At the r²SCAN level, a (100)-oriented surface of Sr4Ba5 [I4/mmm] (7.2 Å film) shows an E_vac − EF of 2.43 eV. At the GGA-PBEsol level, a (010)-oriented surface of CoV5 [Cmmm] (12.2 Å film) shows an E_vac − EF of 4.86 eV. According to v2-sregTM, a (110)-oriented surface of Ir5W4Ta [P4/mmm] (7.8 Å film) has an E_vac − EF of 4.85 eV. At the r²SCAN level, a (001)-oriented surface of Ni2CoTiSi2 [P2_1/m] (13.9 Å film) shows an E_vac − EF of 4.61 eV.